DFT results

TmNi₄Cd (No. 216) | r²SCAN | intermediate principal plasma energy normalized to the largest 1 | flat-surface absorptance averaged over the solar spectrum 37 % | visible light transmission (VLT) at 10 nm film thickness 30 % | negative of the ratio of the real to the imaginary part of the permittivity at 800 nm 0.344 | power reflection coefficient at 800 nm 67 % | variation of reflectance R with polarisation at 800 nm 0 points
monazite-type SrSeO₄, (011) surface plane | r2SCAN+rVV10 | specific surface energy 0.50 J/m2
ScGaO₃ (No. 33) | DD-RSH-CAM with spin-orbit coupling | calculated band gap 6.73 eV
HfTi₅N₅ (No. 8), wavelength: 496, thickness: 10 | r2SCAN, for the best-conducting or the mean polarisation (remark: above a zero of ε1 at 0.53 eV that is too damped to count) | lowest plasmon energy (best-conducting or mean polarization) 15.38 eV
ZrCu₅ (No. 216) | r2SCAN, from the optical spectrum | ħω_p (Drude) 4.07 eV
Sc3Fe7B2 (R-3m), (10-11) surface | r²SCAN | specific surface energy 2.28 J/m2
LuAuS2 (P63/mmc) | Boltzmann equation in r2SCAN | off-diagonal share of the lattice thermal conductivity at 300 K from r2SCAN Boltzmann transport 1.39 % | ratio of largest to smallest principal lattice thermal conductivity at 300 K from the phonon Boltzmann equation at the r²SCAN level 1.68 | lattice thermal conductivity along the least conductive direction at 300 K (BTE, r2SCAN) 5.15 W m⁻¹ K⁻¹ | r2SCAN Boltzmann-equation mean phonon linewidth relative to frequency at 300 K 1.28 % | κ_l,avg at T = 300 K (r²SCAN) 6.3 W m⁻¹ K⁻¹
MnZrO₃ (No. 148) | r2SCAN with independent particles and HSE06's gap, at 589 nm | Δn at 589 nm (for hν < direct E_g) 0.086 | refractive index at 589 nm (for photon energies below the direct gap) 2.09